## Th5Pd2 (C2/c)
r2SCAN results
electron-phonon resistivity at 300 K: 156.9 μΩ·cm

## GeZr2 (P-62m, No. 189)
r2SCAN results
electron-phonon resistivity at 300 K: 44.5 μΩ·cm

## AlCa2Cu3Ge4 (C222, No. 21)
r2SCAN results
electron-phonon resistivity at 300 K: 12.9 μΩ·cm

## AlPd2Y2 (C2/c, No. 15)
r2SCAN results
electron-phonon resistivity at 300 K: 52.1 μΩ·cm

## H3RhSc (Cmcm, No. 63)
r2SCAN results
electron-phonon resistivity at 300 K: 8.4 μΩ·cm

## ordered Cu2Se2.5S0.5 (Pmmn, No. 59)
r2SCAN results
electron-phonon resistivity at 300 K: 86.6 μΩ·cm

## MAX-phase CGaV2
r2SCAN results
electron-phonon resistivity at 300 K: 21.8 μΩ·cm

## Nb5S2Se2 (C2/m, No. 12)
PBEsol results
electron-phonon resistivity at 300 K: 71.3 μΩ·cm